First-principles data

C9H3BCl4F2N2 [P-1, no. 2], pressurized to 1.5 GPa
functional: HISS
theoretical band gap: 2.23 eV

Co2Sn3Pb [Fmm2, no. 42]
functional: PET-OMat-S (machine-learned potential)
energy of formation: 0.05 eV/atom

Pd2Ni [Pnma, no. 62], nonmagnetic calculation
functional: r²SCAN
density of states within about 0.4 eV of the Fermi level: 1.933 states/eV per atom
energy relative to the ferromagnetic start: 234.8 meV per Ni atom

indium(II) selenide [I4/mmm, no. 139], biaxially strained by +1% in the (001) plane
functional: LDA
density of states within about 0.2 eV of the Fermi level: 0.147 states/eV per atom
energy relative to the unstrained cell: 1.793 meV/atom
mean in-plane stress, positive in tension: 1.308 GPa